Task: estimate the HSE06 result for a random alloy of Ca3Ge0.762Pb0.238O (space group Pm-3m).
Answer: calculated gap bowing 0.01 eV

Task: estimate the HSE06 result for the random-alloy phase of Bi1.429Sb2.571GeTe7 (space group P-3m1, no. 164).
Answer: calculated gap bowing -0.04 eV

Task: estimate the HSE06 result for the random-alloy phase of CdxZn1−xGeAs2 (x = 0.125) (space group I-42d, no. 122).
Answer: calculated gap bowing 0.33 eV

Task: estimate the HSE06 result for the random-alloy phase of PbxCd1−xS (x = 0.933) (space group Fm-3m, no. 225).
Answer: calculated gap bowing 0.44 eV

Task: estimate the HSE06 result for the random-alloy phase of LuDyO3 (space group Ia-3, no. 206) (remark: 4f levels left out).
Answer: calculated gap bowing 0.12 eV

Task: estimate the HSE06 result for the random-alloy phase of Bi2O2Te0.375Se0.625 (space group I4/mmm, no. 139).
Answer: calculated gap bowing -0.19 eV

Task: estimate the HSE06 result for the random-alloy phase of PbTe1−xSex (x = 0.114) (space group Fm-3m, no. 225).
Answer: calculated gap bowing 0.29 eV

Task: estimate the HSE06 result for the random-alloy phase of PbTe1−xSx (x = 0.114) (space group Fm-3m, no. 225).
Answer: calculated gap bowing 0.16 eV

Task: estimate the HSE06 result for a random alloy of Pb0.943Cd0.057Se (space group Fm-3m).
Answer: calculated gap bowing -0.08 eV

Q: What does HSE06 give for the random-alloy phase of PbSe1−xPox (x = 0.257) (space group Fm-3m, no. 225)?
A: The calculated gap bowing is 0.02 eV.

Task: estimate the HSE06 result for the random-alloy phase of SrAgxCu1−xAs (x = 0.75) (space group P63/mmc, no. 194).
Answer: calculated gap bowing -0.16 eV

Task: estimate the HSE06 result for the random-alloy phase of PbxGe1−xTe (x = 0.886) (space group Fm-3m, no. 225).
Answer: calculated gap bowing -1.45 eV